| Crystal | Symmetry | Theory | net spin moment [μB/atom] |
|---|---|---|---|
| La5Ir2Au | I4/mcm | r²SCAN | 0.10 |
| monoclinic Mn₃Si₅Y₂ | Cm | r²SCAN | 0.01 |
| orthorhombic In₂IrO₆ | Pnnm | r²SCAN | 0.00 |
| VRuRhAl | F-43m | r²SCAN | 0.25 |
| tetragonal CsTe₄Yb | P4/nbm | r2SCAN+rVV10 | 0.00 |
| triclinic CoCu₂O₂₄P₆Ti₃ | P1 | r2SCAN+U | 0.14 |
| monoclinic K₃PuSb₂Te₆ | C2/m | r2SCAN+rVV10 | 0.00 |
| triclinic I₆K₂MnTl | P1 | r2SCAN+U+rVV10 | 0.41 |
| cubic F₁₂Mg₃Rb₄V | Im3̄m | r2SCAN+U | 0.15 |
| orthorhombic Cr₅Rh₆Ru | Immm | r²SCAN | 0.00 |
| Tl2PbVCl6 | P-1 | r2SCAN+U+rVV10 | 0.00 |
| trigonal Mn₂Sb₂Sr | P3̄m1 | r2SCAN+rVV10 | 0.00 |
| trigonal cobalt aluminate (CoAl₂O₄) | P3m1 | r2SCAN+U | 0.00 |
| La5Al2Ge | I4/mcm | r²SCAN | 0.03 |
| rhombohedral Ir₂Ni₃ | R3̄m | r²SCAN | 0.72 |
| SrCrNpO6 | P-31c | r²SCAN | 0.33 |